Calculated properties

[rev-vdW-DF2] reaction Ru(chd)(CO)3* + O* → Ru(chd)(CO)2* + CO2* on Ru(0001) precovered with 5.0 O per nm², 1.59 nm² cell, chd: 1,3-cyclohexadiene (remark: this method missed its lab check on clean surfaces' barriers; the barrier may be too low, as DFT didn't follow the whole path; DFT didn't follow the whole path): energy barrier measured from the isolated adsorbed reactants = 1.65 eV
[rev-vdW-DF2] surface reaction Mo(CH2CHCHCH2)2* + O* ⟶ Mo(CH2CHCHCH2)* + CH2CHCH(CH2)O* on the Mo(110) slab (remark: this method missed its lab check; a lower path, on which other bonds change too, may exist; the barrier may be too low, as DFT didn't follow the whole path; the barrier may be far too high, as the path may not begin at the reactant's lowest pose): energy barrier measured from the isolated adsorbed reactants = 2.93 eV
[r2SCAN+rVV10//rev-vdW-DF2] surface step Rh(CH2CHCH2)* + O* → Rh* + CH2CHCH2O* on a Rh(111) surface (remark: the same calculation in rev-vdW-DF2 missed its lab check; the saddle is only one stage's, and another may be higher; DFT didn't follow the whole path; the slab's lower magnetic state isn't used): energy barrier measured from the isolated adsorbed reactants = 1.80 eV
[rev-vdW-DF2] the reaction CH3C(O)O* + O* → CH2C(O)O* + OH* on Ir(211) (remark: this method missed its lab check): energy barrier measured from the isolated adsorbed reactants = 2.09 eV